GGA-PBEsol run on diffusion of the interstitial N along the coincidence interface of Si-terminated NiSi2(111) with Ti-terminated TiN(111), matched at 7:12 surface cells, rotated by 10.9°, TiN strained by -2.8% and -2.8% (remark: the same calculation in r2SCAN missed its lab check; an idealized interface) finished: segregation energy from the same defect in bulk NiSi2 (negative if bound) = -2.21 eV
r2SCAN molecular dynamics run on clean W(110) + 4.7 F/nm², recoil ejection of W from the surface, kick along the outward normal to the W atom, which has 10 W-W and 1 W-F bonds to the surface and lies 1.59 Å below the highest atom, 0.85 nm² cell at 0 K, one trajectory after a recoil of 11.67 eV finished: greatest force pulling the W back = 4.84 eV/Å, rise of the W at the greatest force = 0.72 Å, angle of its flight from the normal (as the W comes clear) = 30 degrees, kinetic energy of its lateral motion (as the W comes clear) = 0.29 eV, kinetic energy of the slab (as the W comes clear) = 0.77 eV, largest displacement in the slab (as the W comes clear) = 0.52 Å
HSE run on alpha-Al2O3 (R-3c, #167), Na atom occupying an Al lattice site (NaAl), charge +1, spin 3/2, about C3 symmetry, nucleus: Al with 6 O at 1.85 to 1.97 Å, 2.92 Å from the atom with the most spin, mean of 3 alike (remark: the ground state is unsure; the isotropic part lacks core polarization) finished: principal ²⁷Al hyperfine value (smallest in size) = -1.87 MHz, principal ²⁷Al hyperfine value (middle in size) = -2.55 MHz, principal ²⁷Al hyperfine value (largest in size) = -2.79 MHz
HSE06 ΔSCF on r2SCAN geometries run on non-crystalline In–Ga–Zn oxide with [In]:[Ga]:[Zn] = 3:1:1, In atom (neighbours O at 2.06, 2.07, 2.29, 2.40 and 2.49 Å; H at 1.83 Å; nearest metal Ga at 2.99 Å; 1.83 Å from the defect) at interstitial H (charge -1; as H on metal; nearest metals In at 1.8 Å, In at 2.3 Å, In at 2.7 Å, In at 3.0 Å and Ga at 3.2 Å) (remark: not checked against measurements; a learned potential made the glass; usually not the lowest form at this charge; without the cell's charged background, about 0.2 eV higher per unit of positive charge) finished: core-level In 3d binding-energy shift (relative to its element's mean in the defect-free film) = -0.20 eV
transition-state theory with Eckart tunneling on PBE0-D3(BJ)//ωB97X-D3(BJ) run on gas-phase addition of GeH4 to RuO4 to form RuO2(GeH3O)(OH) (remark: not checked against measurements; may be far slower at low pressure) finished: log10 of the rate constant in cm³ molecule⁻¹ s⁻¹ (100 °C, high-pressure limit) = -14.8, log10 of the rate constant in cm³ molecule⁻¹ s⁻¹ (200 °C, high-pressure limit) = -14.3, log10 of the rate constant in cm³ molecule⁻¹ s⁻¹ (300 °C, high-pressure limit) = -13.9, log10 of the rate constant in cm³ molecule⁻¹ s⁻¹ (400 °C, high-pressure limit) = -13.5
r²SCAN run on In2O3 (Ia-3) with Se on 2.08% of the O sites (9.5×10²⁰ cm⁻³), periodic array of neutral dopants, at the undoped r2SCAN lattice, site symmetry 1 (remark: not checked against measurements) finished: mean nearest-neighbor distance of Se = 2.492 Å, shortest nearest-neighbor distance of Se = 2.412 Å, longest nearest-neighbor distance of Se = 2.567 Å, displacement of Se from the lattice site = 0.30 Å, mean nearest-neighbor distance of the replaced atom in the undoped host = 2.188 Å
r²SCAN run on TaSi2 (P6222), Bi on Ta's site finished: Bader charge of Bi = 0.37 e, magnetic moment of Bi = 0 μB, relaxation volume = 16.6 Å³, shortest Bi-Si distance = 2.74 Å, shortest Bi-Ta distance = 3.24 Å
HISS run on interstitial H in amorphous In-Ta-O with an In/Ta atomic ratio of 5/1, 12 sampled sites that can trap electrons, Fermi level at the conduction band minimum (remark: a learned potential made the glass; not checked against measurements; single trapped electrons weren't searched, and may be lower in hybrids) finished: share of sites whose stable charge is +1 = 83 %, share of sites whose stable charge is -1 = 17 %
optB88-vdW//rev-vdW-DF2 run on cyclo[C(CH3)CH2CH2CH2CH] on the Al-terminated D0₂₃-ZrAl3 (110) facet (remark: the same calculation in rev-vdW-DF2 missed its lab check on binding energies) finished: harmonic free energy of adsorption at 10 Pa (200 °C) = 0.37 eV, harmonic free energy of adsorption at 10 Pa (300 °C) = 0.65 eV, harmonic free energy of adsorption at 10 Pa (400 °C) = 0.92 eV
rev-vdW-DF2 with HSE06 band edges run on zinc blende GaSb, K at an interstitial site (K_i), with the pure elements as reservoirs (remark: an unsure finite-size correction; a lower state may be missing; not checked against measurements) finished: formation energy with Fermi level in mid gap = 1.23 eV, most stable charge with Fermi level in mid gap = 1 e
GGA-PBEsol run on hydroxylated monoclinic HfO2(-111), with 2.3 terminal OH and 2.3 bridging OH per nm², band of the bend of OH bonded to Mo (mixed with the Hf-O stretch of O bonded to Hf and Mo; one mode per cell) at the reacting site after the step O-MoO2Cl* + H2O → O-MoO2(OH)* + HCl (earlier: MoO2Cl2 binds at O-H and loses Cl as HCl), 1.3 nm² cell (remark: such values missed their lab check in r2SCAN+rVV10; the product may have lower forms) finished: harmonic wavenumber = 551 cm-1
GGA-PBEsol run on a single Co adatom on one layer of pseudomorphic Ru on Mo(110) (remark: not checked against measurements; the adatom is partly embedded, or the surface buckles under it; probably depends on the cell's size; the added element's arrangement is assumed) finished: hopping diffusion barrier in the easiest direction = 0.441 eV, barrier for exchange with a surface atom = 0.551 eV